Simulation summary

According to hybrid DFT (HSE06), CoPdGe₄ (cobalt palladium germanide) in R3̄m (-2% biaxial strain in the (0001) plane) has a D(E) averaged from about 0.2 eV below to about 0.2 eV above EF of 0.232 states/eV per atom and a mean in-plane stress (negative in compression) of -4.270 GPa.